Computed values

Compound; System; Functional; Remark; Electron affinity [eV]
WSTe; 2D sheet; r²SCAN+rVV10; doubtful; 3.05